Simulation summary

| Formula | Symmetry | System | Functional | Remark | Result |
|---|---|---|---|---|---|
| pristine Ru(0001) | - | surface Ru atom (bonded to 9 Ru, and to Cl of the adsorbate; level with the adsorbate-free surface's top heavy atom; one of 8 alike) beside the adsorbed product of the step MoCl4* → MoCl3* + Cl* (earlier: MoCl5 dissociates at its bond to Cl), θ = 0.99 nm⁻² | r2SCAN ΔSCF on r2SCAN+rVV10 geometries | its lab check passed, but had no case like this; the product may have lower forms | Fermi-referenced Ru 3d5/2 XPS binding energy calibrated to a single measured peak 279.71 eV; binding energy offset of the ruthenium 3d5/2 photoemission peak from the substrate's own peak -0.29 eV; Ru 3d5/2 CLS in the initial-state approximation, relative to the substrate peak -0.22 eV; ΔBE_final(Ru 3d5/2) vs. substrate peak -0.07 eV |
| hydroxylated m-HfO2(-111) surface (OH coverage: 2.3 nm⁻² terminal, 2.3 nm⁻² bridging) | - | band of the bend of OH bonded to two Hf (the lower in wavenumber of 2 such; 2 modes per cell) at the reacting site before the step O-H* + SiMe3(NMe2) → O-SiMe3* + HNMe2, 1.3 nm² supercell | r2SCAN+rVV10 | such values missed their lab check in r2SCAN+rVV10 | lower end of the band's harmonic frequency range 923 cm⁻¹; max. harmonic freq. in the band 943 cm⁻¹ |
| cubic yttrium oxide | - | V(O), charge -1, spin 1/2, about C1 symmetry, nucleus: Y with 6 O at 2.24 to 2.38 Å, 3.9 Å from the atom with the most spin | DD-PBE0 on HSE06 geometries | hardly checked against measurements for such a metal; the orbital term is left out, and may be large; the isotropic part lacks core polarization | ⁸⁹Y Fermi contact coupling a_iso -10.9 MHz; A_dip(⁸⁹Y) (A∥ = A_iso + 2A_dip) -1.77 MHz |
| anatase TiO2 with 1 La for Ti and 1 Ta for Ti in 16 formula units | - | lowest arrangement found, stress-free, space group C2, the ideal anatase cell's axes a ≤ b | PBEsol on r2SCAN+rVV10 geometries | not checked against measurements | mean Born effective charge Z*_aa of La 4.40 e; average Born dynamical charge of La along b 4.40 e; site-averaged BEC of La along c 4.93 e; mean Born effective charge Z*_aa of O -3.05 e; average Born dynamical charge of O along b -3.05 e; site-averaged BEC of O along c -2.66 e |
| amorphous SiO2 with 4.1 OH per nm² | - | reaction O-H* + HfI4 → O-HfI3* + HI at a full inhibitor layer of butylphosphonic acid (bound by BuPO3H2 + OH* → PC4H10O3* + H2O; 3.4 per nm²), 1.45 nm² cell | rev-vdW-DF2//r2SCAN+rVV10 | not checked against measurements; one patch of a glass that a learned potential made; the separated products may be too high; the slab has a lower form | reaction energy between isolated reactants and isolated products 0.59 eV |
| sinoite (disilicon dinitride oxide) | - | C(N), defect charge -1, C1 point symmetry | HSE06 at r2SCAN's lattice | - | average distance between the defect C atom and 3 neighboring Si atoms 1.738 Å |
| c-silicon | - | W(i), total magnetic moment 1 μB for q = +1 and 0 μB for q = 0 | HISS | such values missed their lab check | Franck–Condon shift d_FC in charge state +1, from the geometry of charge state 0 0.10 eV; Huang–Rhys factor in charge state +1, starting from the geometry of charge state 0 4.1; energy of the effective phonon mode at charge +1, 1D configuration coordinate for the +1/0 transition 25 meV; Franck–Condon shift d_FC in charge state 0, from the geometry of charge state +1 0.10 eV; Huang–Rhys factor in charge state 0, starting from the geometry of charge state +1 3.7; energy of the effective phonon mode at charge 0, 1D configuration coordinate for the +1/0 transition 27 meV |
| InGaZnO4 | P2/m | Li on Zn's site next to Sn on Ga's site, Ga and Zn ordered in rows, charge 0, atom: Li with 5 O at 1.92 to 2.47 Å, part of the defect | PBEsol ΔSCF on r2SCAN geometries | such values missed their lab check, which had only other elements | Li 1s XPS chemical shift vs. Li on the Zn site (q = -1) 0.49 eV |
| reaction Al(OAc)3(g) → Al(OAc)2(g) + OAc(g) | - | - | PBE0-D3(BJ)//ωB97X-D3(BJ) | not checked against measurements | bond dissociation energy at 0 K 5.69 eV |
| gas-phase insertion SiH(N(CH3)2)3 + SiH2 → CH3N(CH3)Si(N(CH3)2)(SiH3)N(CH3)CH3 | - | - | PW6B95-D3(BJ)//ωB97X-D3(BJ) | the same calculation in ωB97M-V missed its lab check on activation energies | enthalpy of the singlet transition state relative to the separated reactants at 298 K -84.8 kJ mol⁻¹ |
| gaseous SnMe2(NH2)2 | - | name: diamidodimethyltin | ωB97M-V without VV10//ωB97X-D3(BJ) | not checked against measurements | average static electronic dipole polarizability 12.5 Å3 |
| wurtzite Al0.75Sc0.25N with Ga on 8.33% of the cation sites | - | (0001) film at -2% biaxial strain, one quasi-random Al32Sc12Ga4N48 cell, uniform polarization reversal through the layered hexagonal structure | r²SCAN | not checked against measurements | ferroelectric switching energy barrier 468.7 meV per formula unit; E_reversed − E_initial (dopants fixed in place) 5.5 meV per formula unit |